crystal	symmetry	case	method	remark	result
chalcopyrite-type ZnSiP2	-	substitutional Co on the Zn site, 1 in 8	BEEF-vdW	-	net μ_spin per cell 3.001 Bohr magnetons; largest on-site spin moment 1.974 Bohr magnetons
Zn2Si3O8	#12	substitutional H on the O site (site 1 of 4), 1 in 24	vdW-DF-cx	-	net μ_spin per cell 1 Bohr magnetons; largest on-site spin moment 0.243 Bohr magnetons
NaCl-type SrO	-	substitutional Ti on the Sr site, 1 in 16	PBEsol+SOC	doubtful: the moment doesn't fit the electron count, so bands are partly filled on this k-mesh	net μ_spin per cell 1.779 Bohr magnetons; largest on-site spin moment 1.074 Bohr magnetons; maximum absolute site-resolved orbital moment m_orb 0.064 Bohr magnetons
RuRhCo	P3m1	Pd substituting for Rh, 1 in 9	BEEF-vdW	doubtful	net μ_spin per cell 14.8 Bohr magnetons
wolframite-type MgMoO4	-	substitutional Zr on the Mo site, 25% Zr	r2SCAN	-	net μ_spin per cell 2 Bohr magnetons; largest on-site spin moment 0.723 Bohr magnetons
Ag2FeSnS4	#42	substitutional Al on the Sn site, 1 in 4	MS1	doubtful	net μ_spin per cell 0.128 Bohr magnetons; largest on-site spin moment 3.346 Bohr magnetons
KHBr2	#140	substitutional Se on the Br site, 1 in 16	PBEsol	-	net μ_spin per cell 1 Bohr magnetons
SnS2	#122	substitutional Sb on the Sn site, 1 in 10	LAK	-	net μ_spin per cell 1 Bohr magnetons; largest on-site spin moment 0.138 Bohr magnetons
CsPbI3	#63	neutral vacant Pb site, 30-atom cell	DD-r²SCANH	doubtful	net μ_spin per cell 2 Bohr magnetons
ordered Ga0.75Al0.25N	#121	neutral vacant N site, 32-atom cell	HLE17	doubtful	net μ_spin per cell 0.273 Bohr magnetons; largest on-site spin moment 0.074 Bohr magnetons
SiWO5	C2/c	Sb substituting for Si, 1 in 4	SCAN+rVV10	-	net μ_spin per cell 0.999 Bohr magnetons; largest on-site spin moment 0.183 Bohr magnetons
KCaBr3	R-3	neutral Br vacancy, 30-atom cell	PBEsol	-	net μ_spin per cell 1 Bohr magnetons; largest on-site spin moment 0.051 Bohr magnetons
fluorite CeO2	-	neutral vacant Ce site, 48-atom cell	r2SCAN	-	net μ_spin per cell 4 Bohr magnetons; largest on-site spin moment 0.378 Bohr magnetons
alpha-quartz GeO2	#152	substitutional Ni on the Ge site, 16.7% Ni	PBEsol+U	-	net μ_spin per cell 4 Bohr magnetons; largest on-site spin moment 2.119 Bohr magnetons
V2Pt2S3Se5	Cm	Cl substituting for S (site 2 of 3), 1 in 6	r²SCAN+rVV10	-	net μ_spin per cell 5 Bohr magnetons; largest on-site spin moment 1.877 Bohr magnetons
Y2CuS2Te2O14	#2	substitutional Al on the S site, 1 in 6	r²SCAN+rVV10	-	net μ_spin per cell 0.000 Bohr magnetons; largest on-site spin moment 0.000 Bohr magnetons
Ga7P2As3Sb2	#1	neutral vacant As site (site 3 of 3), 28-atom cell	r²SCAN+rVV10	doubtful	net μ_spin per cell 0.333 Bohr magnetons; largest on-site spin moment 0.084 Bohr magnetons
TaMoReS6	-	neutral antisite Mo on the S sublattice (next to 1 Re and 2 Ta) in a sheet, 27-atom cell	PBEsol	-	net μ_spin per cell 2 Bohr magnetons; largest on-site spin moment 1.422 Bohr magnetons
Mg2Cd2ZnTe5	#119	neutral vacant Zn site, 50-atom cell	r2SCAN	doubtful: the moment doesn't fit the electron count, so bands are partly filled on this k-mesh	net μ_spin per cell 1.499 Bohr magnetons; largest on-site spin moment 0.160 Bohr magnetons
InGa2Al3P6	#156	neutral vacant Ga site (site 2 of 2), 48-atom cell	PBEsol+SOC	doubtful: the moment doesn't fit the electron count, so bands are partly filled on this k-mesh	net μ_spin per cell 1.171 Bohr magnetons; largest on-site spin moment 0.244 Bohr magnetons; maximum absolute site-resolved orbital moment m_orb 0.001 Bohr magnetons
Sc7NiBr12	#148	neutral vacant Sc site (next to 6 Br), 40-atom cell	PBEsol	-	net μ_spin per cell 0.992 Bohr magnetons; largest on-site spin moment 0.044 Bohr magnetons
KRhO2	R-3m	N substituting for O, 25% N	LAK	-	net μ_spin per cell 1 Bohr magnetons; largest on-site spin moment 0.451 Bohr magnetons
Sr3Ta2O8	#166	neutral vacant Sr site (4-fold site), 52-atom cell	r²SCAN+rVV10	-	net μ_spin per cell 2 Bohr magnetons
Li2PdBr6	#162	neutral Li self-interstitial, 27-atom cell	rVV10	-	net μ_spin per cell 1 Bohr magnetons; largest on-site spin moment 0.151 Bohr magnetons